First-principles data

LiNbO3-type LiOsO₃ (R3c, #161) was studied in r²SCAN, where its cohesive energy including spin-orbit coupling equals 5.10 eV atom⁻¹. Within r²SCAN, La₂WO₆ (lanthanum tungsten oxide) (P2/c, #13) is found to have a cohesive energy including spin-orbit coupling of 6.84 eV atom⁻¹. Within r²SCAN, Hf2 N2 O1 (P1, #1) is found to have a cohesive energy including spin-orbit coupling of 7.35 eV atom⁻¹. F2 O1 Pt1 (Pca2₁, #29) was studied in r2SCAN+rVV10, where its cohesive energy including spin-orbit coupling equals 3.70 eV atom⁻¹. Within r²SCAN, Li₂ZrWN₄ (lithium zirconium tungsten nitride) (Pmn2₁, #31) is found to have a cohesive energy including spin-orbit coupling of 5.54 eV atom⁻¹. Within r2SCAN+rVV10, LiOsCl6 (C2/m) is found to have a cohesive energy including spin-orbit coupling of 3.22 eV atom⁻¹. Within r²SCAN, LiSc₂TaO₆ (lithium scandium tantalum oxide) (R3, #146) is found to have a cohesive energy including spin-orbit coupling of 6.77 eV atom⁻¹. F1 K2 O3 Ta1 (I4mm, #107) was studied in r²SCAN, where its cohesive energy including spin-orbit coupling equals 5.58 eV atom⁻¹. Li₂HfN₂ (lithium hafnium nitride) (P-3m1, #164) was studied in r²SCAN, where its cohesive energy including spin-orbit coupling equals 5.11 eV atom⁻¹. Within r²SCAN, Rb₃TaF₇ (rubidium tantalum fluoride) (Cm, #8) is found to have a cohesive energy including spin-orbit coupling of 4.62 eV atom⁻¹. NaAlTa(PO4)3 (R3c) was studied in r²SCAN, where its cohesive energy including spin-orbit coupling equals 5.87 eV atom⁻¹. Within r²SCAN, Ca₂Ta₂O₇ (calcium tantalum oxide) (P2₁, #4) is found to have a cohesive energy including spin-orbit coupling of 6.88 eV atom⁻¹. Within r²SCAN, double perovskite Ca₂ScTaO₆ is found to have a cohesive energy including spin-orbit coupling of 6.77 eV atom⁻¹. Within r²SCAN, Co1 Ir1 Li2 Si2 Ti2 (P-4m2, #115) is found to have a cohesive energy including spin-orbit coupling of 4.84 eV atom⁻¹. F6 Li2 O3 Ta2 (P3₁21, #152) was studied in r²SCAN, where its cohesive energy including spin-orbit coupling equals 5.79 eV atom⁻¹. Within r²SCAN, MgHf₂O₅ (magnesium hafnium oxide) (Cmcm, #63) is found to have a cohesive energy including spin-orbit coupling of 7.04 eV atom⁻¹. O21 P6 Ru1 Ta2 (P2₁/c, #14) was studied in r²SCAN, where its cohesive energy including spin-orbit coupling equals 5.76 eV atom⁻¹. Within r²SCAN, Ca₆HfS₈ (calcium hafnium sulfide) (Fm-3m, #225) is found to have a cohesive energy including spin-orbit coupling of 5.14 eV atom⁻¹. Within r2SCAN+rVV10, RbNaWS₄ (rubidium sodium tungsten sulfide) (P2₁/m, #11) is found to have a cohesive energy including spin-orbit coupling of 4.23 eV atom⁻¹. Within r2SCAN+rVV10, (NH₄)₂Pt(C₂O₄)₂·2H₂O (P2₁/c, #14) is found to have a cohesive energy including spin-orbit coupling of 4.43 eV atom⁻¹. Hf1 Na2 O8 P2 (P-3, #147) was studied in r²SCAN, where its cohesive energy including spin-orbit coupling equals 5.68 eV atom⁻¹. Within r²SCAN, F1 Hf1 N1 (R-3m, #166) is found to have a cohesive energy including spin-orbit coupling of 6.69 eV atom⁻¹. Within r²SCAN, KTaS5 (P21/c) is found to have a cohesive energy including spin-orbit coupling of 4.24 eV atom⁻¹. Li₄RuIrO₆ (lithium ruthenium iridium oxide) (C2, #5) was studied in r²SCAN, where its cohesive energy including spin-orbit coupling equals 4.63 eV atom⁻¹.